Computed values

Within r²SCAN, V₃AlB₂ [Pmmn] is found to have a magnetic moment of 0.00 μ_B/atom.
Ta4PtBe [P4/nbm] was studied in PBE, where its magnetic moment equals 0.00 μ_B/atom.
YbNbO4 [C2/c] was studied in r²SCAN, where its magnetic moment equals 0.17 μ_B/atom.
Within r2SCAN+rVV10, Cs₂TeI₆ [P3̄m1] is found to have a magnetic moment of 0.00 μ_B/atom.
AgNiF₃ [R3̄c] was studied in r2SCAN+U, where its magnetic moment equals 0.00 μ_B/atom.
BiMg2GaS5 [P3m1] was studied in r²SCAN, where its magnetic moment equals 0.00 μ_B/atom.
Within r2SCANh, SrTeO₄ [Pbcn] is found to have a magnetic moment of 0.00 μ_B/atom.
LiGaSe₂ [Pna2₁] was studied in r²SCAN, where its magnetic moment equals 0.00 μ_B/atom.
Gd₄Ag₁₅ZnIn₄ [R3m] was studied in r²SCAN (remark: the magnetic order is undecided), where its magnetic moment equals 1.20 μ_B/atom.
tetragonal Cu₃AsS₄ was studied in r2SCAN+rVV10, where its magnetic moment equals 0.00 μ_B/atom.
Th₂Cd [I4/mcm] was studied in r2SCAN+rVV10, where its magnetic moment equals 0.00 μ_B/atom.
KYTe₂ [R3̄m] was studied in r²SCAN, where its magnetic moment equals 0.00 μ_B/atom.